Calculated properties

According to transition-state theory on rev-vdW-DF2//r²SCAN+rVV10, the etch step (*Ge)2(*GeH)GeH + N2O(g) → (*Ge)2GeH-O-*GeH + N2(g) (N2O inserting O into the Ge-Ge dimer bond) on H-terminated Ge(100)-(2×1) (one H per dimer atom) (periodic slab with a lateral area of 1.28 nm²) (remark: r2SCAN+rVV10 missed its lab check on barriers; a lower path may exist) has a log₁₀[r(1 Torr, 25 °C)/s⁻¹] for reaction from the gas phase (r per free site) of -18.7, a log₁₀[r(1 Torr, 250 °C)/s⁻¹] for reaction from the gas phase (r per free site) of -9.5, a log₁₀[r(1 Torr, 600 °C)/s⁻¹] for reaction from the gas phase (r per free site) of -4.4 and a decadic logarithm of the barrier-crossing rate constant in s⁻¹ from the adsorbed state at 25 °C of -11.4.
According to transition-state theory on HSE06-D3(BJ)//r²SCAN+rVV10 with a CCSD(T) cluster correction, the etch step (*Si)SiCl3 + Cl(g) → *Si• + SiCl4(g) (Cl• breaking the last Si-Si back bond; once the site has reacted with 2 Cl2) on Si0.5Ge0.5(100)-(2×1), with one Cl on each dimer atom (at a site where one Si atom starts bonded to Cl at 2.05, Cl at 2.06, Cl at 2.06, Si at 2.46 Å, 1.22 nm² cell) (remark: this method missed its lab check on barriers; includes the strain of a crowded layer; one random arrangement of the alloy; semilocal DFT tends to lower or remove radicals' barriers; without the halogen atom's spin-orbit coupling) has a log10 of the rate of passing over the activation barrier in s⁻¹ per available site, gas reactant at 1 Torr, 25 °C of -3.8, a log10 of the rate of passing over the activation barrier in s⁻¹ per available site, gas reactant at 1 Torr, 250 °C of -0.4 and a log10 of the rate of passing over the activation barrier in s⁻¹ per available site, gas reactant at 1 Torr, 600 °C of 1.5.
At the transition-state theory on HSE06-D3(BJ)//r²SCAN+rVV10 with a CCSD(T) cluster correction level, the reaction O-Sn(iPr)(NMe2)2* + H2O → O-Sn(iPr)(NMe2)(OH)* + HNMe2 (co-reactant's ligand exchange; following O-H* + Sn(iPr)(NMe2)3 → O-Sn(iPr)(NMe2)2* + HNMe2; the grafted Sn is bonded to one O of the surface) on α-cristobalite SiO2(101) at a hydroxyl coverage of 4.9 nm⁻² (one OH per silanol Si) (periodic cell with a 1.63 nm² cross section) (remark: r2SCAN+rVV10 missed its lab check on barriers; the products lie above the transition state) shows a log10 of the pseudo-first-order rate constant (s⁻¹) for reaction of a free site with the gas at 1 Torr and 300 °C of 4.6, a log10 of the pseudo-first-order rate constant (s⁻¹) for reaction of a free site with the gas at 1 Torr and 400 °C of 4.2, a decadic logarithm of the unimolecular rate constant (s⁻¹) for reaction of the adsorbed complex at 100 °C of 9.4, a decadic logarithm of the unimolecular rate constant (s⁻¹) for reaction of the adsorbed complex at 200 °C of 10.0, a decadic logarithm of the unimolecular rate constant (s⁻¹) for reaction of the adsorbed complex at 300 °C of 10.4 and a decadic logarithm of the unimolecular rate constant (s⁻¹) for reaction of the adsorbed complex at 400 °C of 10.7.